| crystal | theory | result |
|---|---|---|
| R-3m YOF(0001) on P-3m1 BaMg2Sb2(0001) | r²SCAN+rVV10 with HSE06 band edges | band offset VBM(YOF) − VBM(BaMg₂Sb₂) -4.62 eV; band offset CBM(YOF) − CBM(BaMg₂Sb₂) 0.872 eV |
| cubic BaS(100) on rhombohedral RbLaSe₂(101̄4) | r²SCAN+rVV10 with HSE06 band edges | band offset VBM(BaS) − VBM(RbLaSe₂) -0.512 eV; band offset CBM(BaS) − CBM(RbLaSe₂) -0.317 eV |